orthorhombic Al2CoCu [Pmc2_1] was studied in DFT (PBEsol), where its ρ(300 K) equals 16 μΩ-cm. Within DFT (PBEsol), tetragonal AuTi3Zn2 [P4mm] is found to have a ρ(300 K) of 64 μΩ-cm.